{"formula": "BaAg2AlS4", "sg": "#23", "xc": "DFT (PBEsol)", "E_f [eV/atom]": -0.97}
{"formula": "Al3BN4", "sg": "#160", "xc": "rev-vdW-DF2", "remark": "doubtful: it includes the strain energy of another functional's geometry", "E_f [eV/atom]": -1.30}
{"formula": "TiIn3", "sg": "I4/mmm", "xc": "PET-MAD-S 1.6 (machine-learned potential)", "E_f [eV/atom]": -0.13}
{"formula": "Li3SbS3Te", "sg": "#160", "xc": "DFT-LDA", "E_f [eV/atom]": -0.70}
{"formula": "NiAgAl2", "sg": "#225", "xc": "DFT-LDA", "E_f [eV/atom]": -0.31}
{"formula": "ordered Sc0.875Ga0.125N", "sg": "#65", "xc": "r2SCAN+rVV10", "E_f [eV/atom]": -1.99}
{"formula": "Al2Ga2N2AsSb", "sg": "Pmm2", "xc": "PET-MAD-S 1.6 (machine-learned potential)", "E_f [eV/atom]": -0.35}
{"formula": "WPtCu", "sg": "#187", "xc": "BLYP", "E_f [eV/atom]": -0.02}
{"formula": "Sr4BeCdP2As2", "sg": "#6", "xc": "hybrid DFT (HSE06)", "E_f [eV/atom]": -0.94}
{"formula": "AgIn", "sg": "Pmma", "xc": "vdW-DF3-opt1", "E_f [eV/atom]": 0.00}
{"formula": "BaSrZnP2", "sg": "#36", "xc": "DFT (PBEsol)", "E_f [eV/atom]": -0.96}
{"formula": "Ti2RuCu", "sg": "#225", "xc": "PET-OMat-S (machine-learned potential)", "E_f [eV/atom]": -0.37}
{"formula": "LaLuScAu3", "sg": "#139", "xc": "DFT-LDA", "remark": "doubtful: it includes the strain energy of another functional's geometry", "E_f [eV/atom]": -0.80}
{"formula": "BaCaAu4Si4", "sg": "#65", "xc": "DFT-LDA", "remark": "doubtful: it includes the strain energy of another functional's geometry", "E_f [eV/atom]": -0.52}
{"formula": "Ga2AlBSb4", "sg": "P-42m", "xc": "DFT (r2SCAN)", "E_f [eV/atom]": 0.00}
{"formula": "SrAu3Ag2", "sg": "#191", "xc": "DFT (r2SCAN)", "E_f [eV/atom]": -0.39}
{"formula": "HfTe4", "sg": "P4/mcc", "xc": "vdW-DF-cx", "E_f [eV/atom]": -0.48}
{"formula": "YTa2Ru3", "sg": "#123", "xc": "PET-OMAD-S (machine-learned potential)", "E_f [eV/atom]": -0.41}
{"formula": "Rb2CdGeSe4", "sg": "I-42m", "xc": "DFT (PBEsol)", "E_f [eV/atom]": -0.78}
{"formula": "MgAl2Te4", "sg": "#111", "xc": "rSCAN", "remark": "doubtful: it includes the strain energy of another functional's geometry", "E_f [eV/atom]": -0.70}
{"formula": "Ga6N5P", "sg": "#157", "xc": "PET-MAD-S 1.6+D3(BJ) (machine-learned potential)", "E_f [eV/atom]": -0.58}
{"formula": "lanthanum scandium oxide", "sg": "#74", "xc": "MACE-MPA-0 (machine-learned potential)", "E_f [eV/atom]": -3.67}
{"formula": "AgYTe2", "sg": "#160", "xc": "hybrid DFT (HSE06)", "E_f [eV/atom]": -0.91}
{"formula": "Mn3Fe5", "sg": "#155", "xc": "DFT (r2SCAN)", "remark": "doubtful: the cells may be in different spin or electronic states, so their differences needn't come from the stated change", "E_f [eV/atom]": 0.23}
{"formula": "InGa4P2As3", "sg": "R3m", "xc": "hybrid DFT (HSE06)", "E_f [eV/atom]": -0.44}
{"formula": "ordered Hg0.5Mg0.5S", "sg": "#156", "xc": "PET-OMAD-S (machine-learned potential)", "E_f [eV/atom]": -0.80}
{"formula": "Hf2ZrTiS4Se4", "sg": "P1", "xc": "r2SCAN+D3(BJ)", "E_f [eV/atom]": -1.64}
{"formula": "Li2SrSnTe4", "sg": "#121", "xc": "DFT (r2SCAN)", "E_f [eV/atom]": -1.02}
{"formula": "InGaB3As5", "sg": "#8", "xc": "hybrid DFT (HSE06)", "remark": "doubtful: it includes the strain energy of another functional's geometry", "E_f [eV/atom]": -0.01}
{"formula": "Mg2TaN3", "sg": "#12", "xc": "r2SCAN+SOC", "remark": "doubtful: it includes the strain energy of another functional's geometry", "E_f [eV/atom]": -1.32}
{"formula": "Pb2Ge7Si3", "sg": "P3m1", "xc": "optB88-vdW", "E_f [eV/atom]": 0.19}
{"formula": "Y4GaSi3", "sg": "#8", "xc": "hybrid DFT (HSE06)", "E_f [eV/atom]": -0.91}